First-principles data

rMS-RPBEl predicts that Fe3Si (Fm-3m) (-1.2% uniaxial strain along [110]) has a magnetic moment of 1.3 μ_B/atom. When unstrained Fe3Si (D0_3 (AlFe3 type), Fm-3m) is measured, the saturation moment per atom is 1.21 μB (6.5 K).
MACE-MPA-0 (machine-learned potential) gives trigonal Al2Fe7 (P-3m1) (under biaxial strain of +3.6% in the (0001) plane, other dimensions fixed) a total energy per atom referenced to zero strain of 37.81 meV/atom and a direction-averaged in-plane stress σ_ip (positive for tension) of 12.84 GPa.
SevenNet-l3i5 (machine-learned potential) gives Mo4WRu3 (I4/mmm) (remark: without LO-TO splitting) an ω_max(Γ) of 211 1/cm.
PBEsol gives tetragonal IrO2 (P42/mnm) an electronic density of states near the Fermi level (within about 0.2 eV) of 0.468 states/eV per atom, an intraband plasma frequency ω_p (isotropic average) of 3.943 eV, an ω_p (basal plane) of 4.254 eV, a c-axis Drude plasma frequency of 3.231 eV, a directionally averaged resistivity–mean free path product of 11.90 10⁻¹⁶ Ω m² and a basal-plane ρλ of 10.65 10⁻¹⁶ Ω m².
PBEsol predicts that trigonal Pt9NiMn2 (P-3m1) (under biaxial strain of +2.4% in the (0001) plane, other dimensions fixed) has an average nearest-neighbor distance ⟨d_NN⟩ of 2.738 Å, a shortest Ni–X distance (X in the first shell) of 2.739 Å and a distance from Ni to its farthest first-shell neighbor of 2.792 Å.
HISS predicts that CoNi2Cu3Sn6 (R-3) has a mean atomic volume of 17 Å^3/atom.
LDA predicts that tetragonal Mo2Ge (I4/mmm) has a mean atomic volume of 15 Å^3/atom.
PET-OMat-S (machine-learned potential) predicts that tetragonal Rh2TiSc3 (P4mm) has a lowest optical-branch frequency at the BZ center (negative for an imaginary mode) of 78.11 1/cm.
PBEsol predicts that orthorhombic InIr2Y2 (Immm) has an electronic density of states near the Fermi level (within about 0.2 eV) of 0.665 states/eV per atom.
PBEsol gives tetragonal HgTe (P42/mnm) a formation energy of -0.1 eV atom⁻¹. As measured, HgTe (cubic, F-43m) has a formation enthalpy of -32.2 kJ/mol (298 K).
r2SCAN predicts that TaMoN (P4/nmm) has a lowest optical-branch frequency at the BZ center (negative for an imaginary mode) of 113.7 1/cm.
WC predicts that cubic AlNiGe (F-43m) (uniaxially strained by +2.4% along [110]) has an electronic density of states near the Fermi level (within about 0.2 eV) of 0.346 states/eV per atom and a mean Fermi speed of 8.690 10⁵ m/s.
PBEsol predicts that tetragonal NiCo3Si2 (P-4m2) has a mean atomic volume of 12 Å^3/atom.
HSE06+D3 predicts that monoclinic TlCl2Br (Cm) (pressure: 1.5 GPa) has a computed energy band gap of 3.0 eV.
r2SCAN predicts that rhombohedral CsClF6 (R-3m) (uniaxially strained by -1% along [11-20]) (remark: without LO-TO splitting) has an ω_max(Γ) of 599 1/cm.
r2SCAN+D3(BJ) gives monoclinic V3Ti2C4 (C2/m) an electronic density of states near the Fermi level (within about 0.2 eV) of 0.406 states/eV per atom.